Computed values

With PBEsol on HSE06 geometries, we obtain for the (B<sub>Al</sub> + Ca<sub>Al</sub>) complex in wurtzite aluminum nitride (charge +1, spin 1, about C1 symmetry, nucleus: Al with 4 N at 1.83 to 1.91 Å, 1.91 Å from the atom with the most spin) an e²qQ/h of ²⁷Al of 5.58 MHz and a Voronoi spin population of the atom of 0.002 electrons.
Calculations on interstitial Mo in alpha-Al2O3 in R-3c (charge +1, spin 1/2, about Ci symmetry, nucleus: Al with 6 O at 1.83 to 2.00 Å, 2.85 Å from the atom with the most spin, mean of 2 alike) with r²SCAN on HSE06 geometries (remark: the sign means little, as η is near 1) yield an e²qQ/h of ²⁷Al of -2.25 MHz.